DFT results

1. Zr<sub>3</sub>O (space group No. 167): r2SCAN (remark: metallic, and in good metals electrons carry most of the heat) carrier thermal conductivity at room temperature according to the Wiedemann–Franz law 13 W m-1 K-1, bulk-to-shear modulus ratio 2.19, v<sub>l</sub> 5.80 km s⁻¹, shear-wave speed c<sub>s</sub> 3.09 km s⁻¹, mean acoustic wave velocity 3.45 km s⁻¹, Debye temperature θ<sub>D</sub> 392 K, minimum phonon thermal conductivity 0.97 W m-1 K-1
2. BaLa2F8 (space group C2/m): r2SCAN mean atomic volume 16.0 Å^3/atom
3. Rb<sub>3</sub>Ce<sub>3</sub>PuS<sub>8</sub> (space group No. 166): r2SCAN+rVV10 average volume of rubidium atoms by Bader partitioning 28.7 Å3, average volume of cerium atoms by Bader partitioning 20.1 Å3, average volume of plutonium atoms by Bader partitioning 20.1 Å3, average volume of sulfur atoms by Bader partitioning 34.5 Å3
4. C<sub>9</sub>H<sub>10</sub>N<sub>2</sub>S<sub>2</sub> (space group No. 2): r2SCAN+rVV10 m<sub>e</sub>* (8° from [01−1]) 1.6 m0, electron effective mass along a direction 6° from [100] 4.4 m0, m<sub>e</sub>* (9° from [1−1−1]) 16 m0
5. K<sub>2</sub>UWO<sub>6</sub> (space group No. 139): r2SCAN+U DOS effective mass m<sub>d</sub>* of the conduction band 6.5 m0, effective density of states for electrons at room temperature 4.2e+20 cm^-3, energy separation to the next conduction band of the same spin 0.00 eV, hole mass 4.9 m0, hole density-of-states effective mass 12 m0, N<sub>V</sub> (300 K) 1.1e+21 cm^-3
6. Ag<sub>3</sub>TaSe<sub>4</sub> (space group No. 215): r2SCAN+rVV10 E<sub>form</sub> -0.43 eV/atom
7. BaCoZn2Ga (space group P4/mmm): r2SCAN spectral reflectance R(λ) at 450 nm 52 %, spectral reflectance R(λ) at 550 nm 51 %, spectral reflectance R(λ) at 633 nm 50 %, spectral reflectance R(λ) at 650 nm 50 %
8. RbNaCd<sub>2</sub>Cl<sub>6</sub> (space group No. 15): r2SCAN+rVV10 Rb 4p orbital occupancy per atom 6.0, DOS-weighted average of E − E<sub>VBM</sub> over occupied Rb 4p states -8.37 eV, Cd 4d orbital occupancy per atom 10, DOS-weighted average of E − E<sub>VBM</sub> over occupied Cd 4d states -6.68 eV, Cl 3p orbital occupancy per atom 5.7, DOS-weighted average of E − E<sub>VBM</sub> over occupied Cl 3p states -1.23 eV
9. CsLiZn2Cl6 (space group C2/c): r2SCAN+rVV10 shifted to the HSE06 gap threshold energy for direct absorption of 1 per micrometer 5.69 eV, computed energy difference ΔE (absorption onset minus band gap) 0.08 eV, threshold energy for direct absorption of 10 per micrometer 6.49 eV, direct optical absorption coefficient α at λ = 589 nm 0.00 per μm, ideal solar cell efficiency for a 0.5 μm thick absorber with direct absorption only 0.0 %
10. LaVSn (space group No. 129): r2SCAN total magnetic moment per atom 0.00 μ_B/atom
11. monoclinic barium iridium trioxide (space group No. 12): r2SCAN ρ 8.94 g/cm³; vs measured: BaIrO3 (9R, C2/m): density 8.84 g/cm³ (crystallographic density)
12. Ba10Bi4O3 (space group I4/mmm): r2SCAN+rVV10 DOS at E<sub>F</sub> with SOC 0.44 per eV per atom
13. Tl2Ta2(HP5O16)(PO4)2 (space group P21/m): r2SCAN average volume of thallium atoms by Bader partitioning 30.3 Å3, average volume of tantalum atoms by Bader partitioning 8.8 Å3, average volume of hydrogen atoms by Bader partitioning 1.6 Å3, average volume of phosphorus atoms by Bader partitioning 2.9 Å3, average volume of oxygen atoms by Bader partitioning 16.8 Å3
14. Eu<sub>2</sub>H<sub>3</sub>Cl (space group No. 164): r2SCAN magnetisation μ<sub>0M</sub> 1.73 T
15. Sc<sub>8</sub>CAs<sub>3</sub>S<sub>3</sub> (space group No. 166): r2SCAN maximum ρλ over the transport axes 25.6 ×10⁻¹⁶ Ω m²
16. Mg<sub>4</sub>Pd<sub>2</sub>InGa (space group No. 187): r2SCAN real part of the dielectric function at 633 nm -5.2, imaginary permittivity ε″ at 633 nm 21